DFT results

compound  symmetry  system  theory  work function [eV]
IrO2  -  slab cut parallel to the (100) plane, about 11 Å thick, with Se for the outermost O  PBEsol  5.0
TiVO4  Cmmm  (010) surface, 9.9 Å film  PBE  5.4